DFT results

## Zn3BiFeO6 (Cm)
r2SCAN results
net magnetization: 0.00 μB per atom

## magnesium manganese aluminum selenide Mg2Mn3AlSe8 (R-3m)
PBE results
net magnetization: 0.86 μB per atom

## NiPd intermetallic (P-3m1), under uniaxial strain of -1.5% in the [1-100] direction
PBE results
net magnetization: 0.51 μB per atom

## W3VS7Se (P3m1)
PBEsol results
net magnetization: 0.06 μB per atom

## FePtPdNi intermetallic (Pmmm), under uniaxial strain of +2% in the [010] direction
LDA results
net magnetization: 1.15 μB per atom

## neodymium copper oxide Nd2CuO4 (I4/mmm), under uniaxial strain of -1.5% in the [001] direction
LDA results
net magnetization: 0.79 μB per atom

## hafnium titanium vanadium oxide HfTi2VO8 (P2), (010) plane strained biaxially by +0.8%
HSE06 results
net magnetization: 0.08 μB per atom

## ScVBi2O6 (C2/c)
r2SCAN results
net magnetization: 0.20 μB per atom

## MnFe6Pt (P4/mmm), -0.5% uniaxial strain along [110]
PBEsol results
net magnetization: 2.15 μB per atom

## HfVO4 (P21), spins alternating (010) planes
PBEsol results
net magnetization: 0.06 μB per atom

## MnGaS2I (P2/m), cell parameters taken from MnGaSe2I
PBEsol results
net magnetization: 0.00 μB per atom

## Fe2PtNi (P3m1)
SCAN results
net magnetization: 1.73 μB per atom

## CsFeMo2O8 (P-3m1)
WC results
net magnetization: 0.42 μB per atom

## cadmium manganese telluride CdMnTe2 (Cm), uniaxial ε_[010] = +1.5%, ε⊥ = 0
PBEsol results
net magnetization: 0.00 μB per atom

## copper scandium gallium oxide Cu2Sc3GaO8 (R-3m), (11-20) plane strained biaxially by -3%
HSE06 results
net magnetization: 0.14 μB per atom

## tantalum vanadium nickel carbide Ta6V3Ni3C2 (Imm2)
PBE results
net magnetization: 0.00 μB per atom

## monoclinic CuF2
SCAN results
remark: not the ground state
net magnetization: 0.33 μB per atom

## cubic spinel CdCr2O4
PBE results
net magnetization: 0.86 μB per atom

## PtNi3 intermetallic (Cmmm)
PW91 results
net magnetization: 0.58 μB per atom
expt.: Ni0.75Pt0.25 (alloy): saturation moment per atom 0.44 μB

## TiPt2Pd intermetallic (P4mm)
PBEsol results
remark: doubtful
net magnetization: 0.00 μB per atom

## sodium iron oxide Na3FeO4 (Pmn21), +1.6% (001) biaxial strain, out-of-plane dimension fixed
LDA results
net magnetization: 0.38 μB per atom

## FePtNi6 intermetallic (P4/mmm), -4.5% (001) biaxial strain, out-of-plane dimension fixed
WC results
net magnetization: 0.77 μB per atom

## SiVN2F2 (Pm)
PBEsol results
net magnetization: 0.17 μB per atom

## ReSeTe (P-3m1)
LDA results
remark: doubtful: it relaxed to a cell whose proportions differ from the given one's by over 8%
net magnetization: 0.00 μB per atom